1. Zr$_{2}$Au$_{2}$Zn$_{15}$ (R-3m): r2SCAN volume per atom 15.1 Å³ per atom
2. ScZrAg (Cmcm): r2SCAN Sc 3d projected DOS at the Fermi level (states/eV per Sc atom) 1.16, Zr 4d projected DOS at the Fermi level (states/eV per Zr atom) 0.89, Ag 4d projected DOS at the Fermi level (states/eV per Ag atom) 0.076
3. MnGa$_{2}$TeO$_{8}$ (Cmmm): r²SCAN+U shifted to the HSE06 gap refractive index along the a axis at 589 nm 2.31, n (E ∥ b, λ = 589 nm) 2.09, c-axis refractive index at 589 nm 2.31
4. Ni$_{2}$InSnO$_{6}$ (R3): r²SCAN+U ρλ product along the least favorable axis 46.9 ×10⁻¹⁶ Ω m², transport spin polarisation 100 %
5. YPdAuSi$_{2}$ (I-4m2): r2SCAN wavelength at the reflectance minimum 480 nm, reflectivity at the bottom of the spectral dip 41 %
6. La2Au3Ga (Pmm2): r2SCAN mean atoms-in-molecules (AIM) basin volume for La 21.8 Å^3, mean atoms-in-molecules (AIM) basin volume for Au 26.5 Å^3, mean atoms-in-molecules (AIM) basin volume for Ga 20.3 Å^3
7. C$_{16}$H$_{16}$BrNO$_{2}$ (P-1): r²SCAN+rVV10 DOS effective mass m$_{d}$* of the conduction band 4.2 m_0, CB effective density of states at 300 K 2.1e+20 cm⁻³, energy distance from the lowest conduction band to the next 0.08 eV, m$_{h}$ 15 m_0, hole density-of-states effective mass 7.5 m_0, 300 K effective density of valence-band states N$_{V}$ 5.2e+20 cm⁻³
8. BaYSn (P4/nmm): r2SCAN per-atom electron population of the occupied Ba(5p) states 6.0, mean energy of the filled barium 5p states measured from the Fermi level -14.36 eV, per-atom electron population of the occupied Y(4d) states 2.0, mean energy of the filled yttrium 4d states measured from the Fermi level -1.45 eV, per-atom electron population of the occupied Sn(5s) states 1.5, mean energy of the filled tin 5s states measured from the Fermi level -7.04 eV
9. Zr$_{3}$Bi (I-4): r2SCAN electric field gradient (EFG) V$_{zz}$ at bismuth nuclei 13.9 ×10²¹ V/m², η$_{Q}$(Bi) 0.09, Bi quadrupolar coupling magnitude 142 MHz, maximum bismuth nuclear quadrupole resonance (NQR) frequency 23.7 MHz
10. LaCoS$_{3}$ (Pnma): r2SCAN K$_{0}$ 98 GPa
11. U$_{2}$AsN$_{2}$ (P-3m1): r2SCAN rigidity modulus 78.4 GPa, Young's modulus E 196 GPa, Poisson's coefficient ν 0.25, mass density 11.1 g/cc, bulk modulus (K) 132 GPa, universal anisotropy index A^U 0.09
12. MgNi$_{2}$Si$_{2}$ (Cmcm): r2SCAN mass density 4.71 g/cc
13. AgTa4S8 (P63/mmc): r2SCAN density of states at the Fermi level 0.40 per eV per atom
14. C$_{10}$H$_{20}$I$_{2}$Si$_{2}$ (P-1): r²SCAN + spin-orbit coupling valence-band spin-splitting energy 0.00 meV, valence-band spin-splitting strength α$_{v}$ 0.00 eV Å, spin splitting of the conduction band 0.00 meV, conduction band spin splitting parameter α$_{c}$ 0.00 eV Å
15. Y$_{6}$PdSe$_{5}$ (C2/m): r2SCAN average Bader charge of Y 1.73 e, average Bader charge of Pd -2.42 e, average Bader charge of Se -1.59 e
16. InRhIrO6 (P-31c): r2SCAN per-atom electron population of the occupied Ir(5d) states 6.3, mean energy of the filled iridium 5d states measured from the Fermi level -4.49 eV, per-atom electron population of the occupied O(2p) states 4.8, mean energy of the filled oxygen 2p states measured from the Fermi level -4.07 eV